Simulation summary

Q: What does DFT-PBEsol give for a neutral interstitial H atom (Hᵢ) in AlCu₂Ti₃ (space group #123) (supercell size: 24 atoms)?
A: The DOS within ~0.4 eV of EF is 0.983 states/eV per atom.

Task: estimate the HISS result for a neutral S-on-Te antisite in Hf3Zr2S8Te2 (space group P-3m1) (45-atom cell).
Answer: DOS within ~0.4 eV of EF 0.136 states/eV per atom

Task: estimate the DFT (r2SCAN) result for a Cl atom occupying an O lattice site (Cl_O) (site 2 of 2) in MoV₃O₆ (space group #146) (substitution level 1/24) (remark: doubtful).
Answer: DOS within ~0.4 eV of EF 0.388 states/eV per atom, electron spin polarization in an energy window around EF 79.84 %, M_tot per cell 13 μ_B and largest on-site spin moment 1.679 μ_B

Q: What does DFT-PBEsol give for Ti₆ZrGe₄ (space group #12)?
A: The DOS within ~0.4 eV of EF is 0.945 states/eV per atom.

Task: estimate the DFT (r2SCAN) result for Ca4Ir4SO13 (space group P1) (close pair).
Answer: DOS within ~0.4 eV of EF 0.634 states/eV per atom and binding energy Eb of the defect pair (negative for attraction) -0.345 eV

Task: estimate the DFT-PBEsol result for an Al atom occupying a Co lattice site (AlCo) in AgNiCo₂ (space group #139) (substitution level 1/18).
Answer: DOS within ~0.4 eV of EF 1.249 states/eV per atom, electron spin polarization in an energy window around EF -72.15 %, M_tot per cell 33.01 μ_B and largest on-site spin moment 1.756 μ_B

Q: What does r2SCAN+D3(BJ) give for neutral Mg on the Rh site (MgRh) (8-fold site) in BiRh₆Mg₅ (space group #12) (supercell size: 36 atoms)?
A: The DOS within ~0.4 eV of EF is 0.264 states/eV per atom.

Task: estimate the DFT-PBEsol result for a Sc atom occupying a Zr lattice site (Sc_Zr) in V₄NbZr (space group #216) (substitution level 1/4).
Answer: DOS within ~0.4 eV of EF 1.585 states/eV per atom

Task: estimate the DFT (r2SCAN) result for an O atom occupying a P lattice site (OP) in NiAs-type AlP (substitution level 1/24) (remark: doubtful).
Answer: DOS within ~0.4 eV of EF 0.106 states/eV per atom

Q: What does hybrid DFT (HSE06) give for Y3Zn (space group Cmmm)?
A: The DOS within ~0.4 eV of EF is 0.995 states/eV per atom, the Voigt–Reuss–Hill shear modulus is 30.33 GPa, the Young's modulus (Voigt–Reuss–Hill average) is 74.70 GPa, the Poisson's ratio νH in the Hill approximation is 0.231, the speed of sound (longitudinal, polycrystalline) is 4.257 km/s and the polycrystalline shear wave velocity is 2.517 km/s.

Task: estimate the r2SCAN+SOC result for a Hg atom occupying a Zn lattice site (HgZn) in Zn₂Pt₃Mg₃ (space group #193) (substitution level 1/8).
Answer: DOS within ~0.4 eV of EF 0.343 states/eV per atom

Task: estimate the HSEsol result for PtIr₇ (space group #225).
Answer: DOS within ~0.4 eV of EF 0.855 states/eV per atom

Task: estimate the hybrid DFT (HSE06) result for a neutral C interstitial in SrAgSi (space group P63/mmc) (24-atom cell).
Answer: DOS within ~0.4 eV of EF 0.472 states/eV per atom

Task: estimate the r2SCAN+SOC result for Ta substituting for Ti in Ti3Pt (space group Pm-3n) (1 in 24).
Answer: DOS within ~0.4 eV of EF 1.106 states/eV per atom

Q: What does r2SCAN-L give for a neutral Sn vacancy (site 2 of 3) in ScRu3Sn2 (space group P-3m1) (36-atom cell) (remark: doubtful)?
A: The DOS within ~0.4 eV of EF is 0.742 states/eV per atom.

Q: What does BEEF-vdW give for a N atom occupying an O lattice site (NO) in AuCuO₂ (space group #194) (substitution level 1/16)?
A: The DOS within ~0.4 eV of EF is 0.620 states/eV per atom, the electron spin polarization in an energy window around EF is 3.72 %, the M_tot per cell is 8.418 μ_B and the largest on-site spin moment is 0.690 μ_B.